DFT results

BaCaRuGaO6 (space group F-43m) by SevenNet-l3i5 (machine-learned potential) (remark: not the ground state; without LO-TO splitting) -> highest-frequency Γ mode without LO–TO splitting 728 cm⁻¹
Al1 Co1 Mn6 (space group P4/mmm, tetragonal) by SevenNet-l3i5 (machine-learned potential) (remark: without LO-TO splitting) -> highest-frequency Γ mode without LO–TO splitting 309 cm⁻¹
Cd5 P1 Ru6 (space group Immm, orthorhombic), external pressure of 20 GPa by AM05 -> N(E) within ~0.4 eV of E_F 1.064 states/eV per atom, maximum local spin moment 0.001 μ_B
BCl3 (boron trichloride) (space group P6_3/m, hexagonal), external pressure of 8 GPa by LDA -> elastic stiffness constant C33 92.28 GPa, elastic stiffness constant C44 17.33 GPa, Hill-averaged Poisson ratio 0.293
WAu4 (space group I4/m) by GGA-PBEsol -> N(E) within ~0.2 eV of E_F 0.969 states/eV per atom
Cl6 In2 Zr1 (space group P-31m, trigonal) by r²SCAN+rVV10 (remark: doubtful) -> m_e* 1.94 m0
S6 Se2 Ti1 W3 (space group R-3m, rhombohedral) by PET-OMAD-S (machine-learned potential) -> atomic volume 17.8 Å3/atom
Ga3 Ge2 Nb1 O14 Sr3 (space group P321, trigonal) by GGA-PBEsol (remark: doubtful) -> hole effective mass (harmonic mean over directions) 3.185 m0
Bi1 K2 Na1 (space group P6_3/mmc, hexagonal) by GGA-PBEsol -> bulk elastic modulus 14 GPa
Ni2 Ru3 Sc6 (space group Immm, orthorhombic) by r²SCAN -> heat of formation -0.52 eV/atom
Ag2 Cd1 S2 Se2 Si1 (space group C2, monoclinic) by GGA-PBEsol -> m_e* 0.12 m0
Al5 As2 P1 Sb2 (space group I-4m2, tetragonal) by GGA-PBEsol -> bulk elastic modulus 66 GPa
Ba2 Ga1 Se1 (space group Cmcm, orthorhombic) by mBEEF (remark: doubtful: it includes the strain energy of another functional's geometry) -> heat of formation -1.34 eV/atom
Cu4Al3 (space group C2/m) by EAM (force field) -> lowest zone-centre optic mode frequency (negative when imaginary) 108.8 cm⁻¹
dimorphite (tetraarsenic trisulfide), +1% equibiaxial strain in (001), other strain components zero by rev-vdW-DF2 -> m_e* 0.83 m0
Co3 Pd2 V1 (space group C2/m, monoclinic) by r²SCAN (remark: doubtful: it includes the strain energy of another functional's geometry) -> heat of formation -0.01 eV/atom